Simulation summary

Crystal; System; Functional; Remark; Result
freestanding anatase (I41/amd) TiO2 (101) slab with 6 cation layers; 2×1 cell, bare, doped with 1 Mg for Ti and 1 O vacancy per 39 Å² cell, dopants in the second cation layer; PBEsol on r2SCAN+rVV10 geometries; not checked against measurements; "solution energy (taking up rock-salt MgO and giving off rutile TiO2) 1.324 eV per Mg; Δ(E_vac,near − E_vac,far) on doping (faces near to and far from the dopants) -0.33 eV"
a free-standing (100) film of 6 cation layers cut from β (C2/m) Ga2O3; indexed on a 12.2 × 3.0 × 5.8 Å cell, 2×1 cell, bare, doped with 1 Mg for Ga and 1 interstitial H per 35 Å² cell, dopants in the outermost cation layer; PBEsol on r2SCAN+rVV10 geometries; not checked against measurements; "solution energy (taking up rock-salt MgO and H2O and giving off β-Ga2O3) -0.456 eV per Mg; Δ(E_vac,near − E_vac,far) on doping (faces near to and far from the dopants) -1.13 eV"